Calculated properties

a V_O + NH complex near the a-Al2O3/a-InGaZn4O7 interface (at a depth of 0.1 Å in amorphous Al2O3 from interface 1) was studied in HSE06 (remark: one site in one model; a nearby site is lower; a lower state of another sort isn't counted; a lower structure may be missing; the passivant doesn't stay bonded at the defect; not checked against measurements), where its binding energy (positive if bound) relative to a free NH radical (Fermi level at the CBM of amorphous InGaZn4O7) equals 4.74 eV. Within HISS, a V_O + NH complex near the a-HfO2/a-In2O3 interface (at a depth of 2.0 Å in amorphous HfO2 from interface 1) (remark: one site in one model; a lower structure may be missing; not checked against measurements) is found to have a binding energy (positive if bound) relative to a free NH radical (Fermi level at the CBM of amorphous In2O3) of 3.69 eV. Within r2SCAN, a V_O + NH complex near the a-HfO2/a-InGaZn4O7 interface (at a depth of 0.2 Å in amorphous HfO2 from interface 1) (remark: one site in one model; the defect moves or rebonds away from this site; a lower structure may be missing; includes a wider rearrangement of the stack; not checked against measurements) is found to have a binding energy (positive if bound) relative to a free NH radical (charge +2 before and after) of 0.79 eV. an O vacancy with added NH near the interface of amorphous Al2O3 on amorphous In3GaZn2O8 (0.4 Å into the amorphous In3GaZn2O8 from interface 1) was studied in HSE06 (remark: one site in one model; a lower structure may be missing; includes a wider rearrangement of the stack; not checked against measurements), where its binding energy (positive if bound) relative to a free NH radical (Fermi level at the VBM of amorphous In3GaZn2O8) equals 3.98 eV and its binding energy (positive if bound) relative to a free NH radical (Fermi level at mid-gap of amorphous In3GaZn2O8) equals 2.42 eV. Within HISS, a V_O + NH complex near the a-HfO2/a-InGa3Zn2O8 interface (at a depth of 0.7 Å in amorphous InGa3Zn2O8 from interface 1) (remark: one site in one model; includes a wider rearrangement of the stack; the passivant doesn't stay bonded at the defect; not checked against measurements) is found to have a binding energy (positive if bound) relative to a free NH radical (charge +1 before and after) of 3.64 eV. a V_O + NH complex near the a-Al2O3/a-InGaZnO4 interface (at a depth of 6.4 Å in amorphous InGaZnO4 from interface 1) was studied in HSE06 (remark: one site in one model; the defect moves or rebonds away from this site; a lower structure may be missing; not checked against measurements), where its binding energy (positive if bound) relative to a free NH radical (Fermi level at the CBM of amorphous InGaZnO4) equals 2.82 eV. Within r2SCAN, a V_O + NH complex near the a-SiO2/a-InGaZnO4 interface (at a depth of 1.3 Å in amorphous InGaZnO4 from interface 1) (remark: one site in one model; a lower structure may be missing; not checked against measurements) is found to have a binding energy (positive if bound) relative to a free NH radical (Fermi level at mid-gap of amorphous InGaZnO4) of 2.74 eV and a binding energy (positive if bound) relative to a free NH radical (Fermi level at the CBM of amorphous InGaZnO4) of 4.25 eV. Within HISS, a V_O + NH complex near the a-Al2O3/a-InGa3Zn2O8 interface (at a depth of 0.7 Å in amorphous Al2O3 from interface 1) (remark: one site in one model; a lower structure may be missing; includes a wider rearrangement of the stack; not checked against measurements) is found to have a binding energy (positive if bound) relative to a free NH radical (charge +2 before and after) of 1.89 eV, a binding energy (positive if bound) relative to a free NH radical (Fermi level at the VBM of amorphous InGa3Zn2O8) of 1.89 eV, a binding energy (positive if bound) relative to a free NH radical (Fermi level at mid-gap of amorphous InGa3Zn2O8) of 1.89 eV and a binding energy (positive if bound) relative to a free NH radical (Fermi level at the CBM of amorphous InGa3Zn2O8) of 5.68 eV. Within HSE06, an O vacancy with added NH near the interface of amorphous Al2O3 on bixbyite In2O3(001) (at a depth of 0.1 Å in amorphous Al2O3 from interface 1) (remark: one site in one model; includes a wider rearrangement of the stack; not checked against measurements) is found to have a binding energy (positive if bound) relative to a free NH radical (charge +1 before and after) of 2.76 eV and a binding energy (positive if bound) relative to a free NH radical (charge 0 before and after) of 4.09 eV. Within HSE06, a regular Si-Si bond with added NH near the interface of nitrided SiO2 on Si(001) (in the silicon, 1.2 Å away from interface 1) (remark: one site in one model; a lower structure may be missing; not checked against measurements) is found to have a binding energy (positive if bound) relative to a free NH radical (charge 0 before and after) of 4.93 eV, a binding energy (positive if bound) relative to a free NH radical (Fermi level at the VBM of Si) of 4.93 eV, a binding energy (positive if bound) relative to a free NH radical (Fermi level at mid-gap of Si) of 4.93 eV and a binding energy (positive if bound) relative to a free NH radical (Fermi level at the CBM of Si) of 4.93 eV. Within r2SCAN, an O vacancy with added NH near the interface of amorphous HfO2 on amorphous In3GaZn2O8 (0.5 Å into the amorphous In3GaZn2O8 from interface 1) (remark: one site in one model; a lower structure may be missing; the passivant doesn't stay bonded at the defect; includes a wider rearrangement of the stack; not checked against measurements) is found to have a binding energy (positive if bound) relative to a free NH radical (charge +2 before and after) of 2.68 eV and a binding energy (positive if bound) relative to a free NH radical (Fermi level at the VBM of amorphous In3GaZn2O8) of 3.44 eV.